Simulation summary

Cd4SSe2Te (space group Pma2), neutral Te-on-Se antisite (site 1 of 2), 32-atom cell by HSE06 -> average outward displacement of the defect's nearest neighbors 0.131 Å, largest displacement magnitude among host-lattice atoms 0.131 Å
Y2Sc5InN8 (space group R3m), neutral Sc vacancy (site 2 of 5), 48-atom cell by r2SCAN (remark: doubtful: the moment doesn't fit the electron count, so bands are partly filled on this k-mesh) -> total spin moment m_s of the cell 2.125 μB, highest spin magnetic moment among all atomic sites 0.379 μB
MoSi2-type Au2Al (space group I4/mmm) by HSE12 -> electronic DOS in a window of about ±0.4 eV centered on the Fermi energy 0.197 states/eV per atom
In4N3P (space group No. 156), Sn(In) center (site 2 of 4), substitution level 1/16 by HSEsol -> electronic DOS in a window of about ±0.4 eV centered on the Fermi energy 0.059 states/eV per atom
FePt2Ni (space group No. 123) by r2SCAN -> electronic DOS in a window of about ±0.4 eV centered on the Fermi energy 0.657 states/eV per atom, degree of spin polarisation around E_F -59.61 %, highest spin magnetic moment among all atomic sites 3.453 μB
MnAl6 (space group Cmcm), Li substituting for Mn, 1 in 4 by r2SCAN -> electronic DOS in a window of about ±0.4 eV centered on the Fermi energy 0.342 states/eV per atom
Sc3AgIn2 (space group P4/mmm) by HSE06 -> electronic DOS in a window of about ±0.4 eV centered on the Fermi energy 0.549 states/eV per atom
MnB2 (space group No. 191), Ga(Mn) center, substitution level 1/8 by r2SCAN (remark: not the ground state; doubtful: it relaxed to a cell whose proportions differ from the given one's by over 8%) -> electronic DOS in a window of about ±0.4 eV centered on the Fermi energy 0.373 states/eV per atom, degree of spin polarisation around E_F 51.13 %, total spin moment m_s of the cell 22.25 μB, highest spin magnetic moment among all atomic sites 3.279 μB
Co4W2Si3Ge (space group Amm2) by r2SCAN -> Ge–neighbour distance averaged over the 5 closest atoms 2.274 Å
Sr2MnNi3Ge4 (space group No. 21), Zn(Ni) center (5-fold site), substitution level 1/9 by PBEsol (remark: doubtful: it relaxed to a cell whose proportions differ from the given one's by over 8%) -> ΔE_sub 0.39 eV
CaAg4Zn2 (space group I4/mmm) by PBEsol -> V/N 17.8 A^3/atom
BaYNO (space group No. 29), (100) face, 7.1 Å thick by HSE06 -> IP 3.04 eV
GaIn2N3 (space group No. 9) by GW (G0W0 from HSE06) -> computed E_g 1.15 eV
Ta3V2CN4 (space group No. 187), Vac(N)^{0} center (next to 6 Ta), 40-atom supercell by PBEsol -> electronic DOS in a window of about ±0.4 eV centered on the Fermi energy 0.377 states/eV per atom
SrCu2B2O6 (space group No. 140), Al(B) center, substitution level 1/8 by N12 (remark: not the ground state; doubtful) -> computed maximum bandgap in the neighbourhood of the Fermi energy 1.607 eV
Pd4AuIn (space group No. 12), (010) face, 3.9 Å thick by r2SCAN -> work function φ 4.87 eV